{"compound": "TiMoS4", "space_group": "P-6m2, no. 187", "system": "+1.5% [1-100] uniaxial strain", "method": "PBE+D3(BJ)", "cell parameter a [Å]": 3.252, "lattice constant c [Å]": 11.83, "mass per unit volume [g/cm³]": 4.211, "average nearest-neighbor distance [Å]": 2.411, "shortest bond length from Ti to its first coordination sphere [Å]": 2.409, "maximum first-shell bond length around titanium [Å]": 2.413}
{"compound": "In3Cu5O4", "space_group": "Cm, no. 8", "system": "1.5 GPa", "method": "MACE-MPA-0 (machine-learned potential)", "average volume per atom [A^3/atom]": 16.0}
{"compound": "Co2SiO4", "space_group": "Fd-3m", "system": "-3% biaxial strain in the (001) plane", "method": "rigid-ion Morse (force field)", "strain energy [meV atom⁻¹]": 17.80, "half-trace of the in-plane stress tensor (compression negative) [GPa]": -10.44}
{"compound": "Cs5RbMn2O5", "space_group": "Cm, no. 8", "method": "PBE+U", "cell parameter a [Å]": 7.536, "length of lattice vector b [Å]": 12.70, "lattice constant c [Å]": 7.505, "β (conventional cell) [degrees]": 95.20}
{"compound": "KNaNiF4", "space_group": "Fmm2", "system": "-1.5% biaxial strain in the (001) plane", "method": "r2SCAN meta-GGA", "average electron effective mass [m0]": 4.80}
{"compound": "ScInAl2O6", "space_group": "R3", "system": "-1% biaxial strain in the (0001) plane", "method": "DFT (PBEsol)", "remark": "doubtful", "directionally averaged hole effective mass (harmonic mean) [m0]": 1.978}
{"compound": "HfZrNbN3", "space_group": "P21/m, no. 11", "method": "DFT (PBE)", "mean density of states in a window of roughly ±0.4 eV centred on EF [states/eV per atom]": 0.338}
{"compound": "AgBiO2", "space_group": "P4mm, no. 99", "method": "DFT (PBEsol)", "remark": "doubtful: the cell is unstable against strain in DFT", "C11 [GPa]": 68.55, "C12 [GPa]": 148.8, "C13 [GPa]": 42.86, "C33 [GPa]": 54.77, "C44 [GPa]": 11.10}